Within r²SCAN, Zr6P5 (space group C2/m) is found to have a reflectance at a wavelength of 450 nm of 42 %, a reflectance at a wavelength of 550 nm of 55 %, a reflectance at a wavelength of 633 nm of 58 % and a reflectance at a wavelength of 650 nm of 59 %.

Within r²SCAN+rVV10, ordered Y3PtTe1.5S0.5 (space group C2/m) is found to have a ρλ product along the least favorable axis of 47.0 ×10⁻¹⁶ Ω m².

Ni5PtSn2 (space group I4/mmm) was studied in r²SCAN, where its Sn 5p orbital occupancy per atom equals 2.9 and its band center ε_5p − E_F of occupied Sn states equals -4.64 eV.

CoMnS4 (cobalt manganese sulfide) (space group P2_1/c) was studied in r²SCAN, where its minimum S–S interatomic distance equals 2.21 Å, its Mn–S nearest-neighbor distance equals 2.26 Å and its Co–S nearest-neighbor distance equals 2.29 Å.